First-principles data

CdZn₂Sc₂O₆ [R3m, rhombohedral] / PBE (remark: doubtful: it includes the strain energy of another functional's geometry) / formation energy -2.3 eV/atom
NaSH [R3m, rhombohedral] / PET-OMAD-S+D3(BJ) (machine-learned potential) / formation energy -0.8 eV/atom [measured: NaSH (R-3m): formation enthalpy = -238.9 kJ/mol (298.15 K)]
WGePbO₆ [P2, monoclinic] / LAK (remark: doubtful: it includes the strain energy of another functional's geometry) / formation energy -1.9 eV/atom
MnFe₃ [Pm-3m, cubic] / PBEsol (remark: doubtful) / formation energy 0.0 eV/atom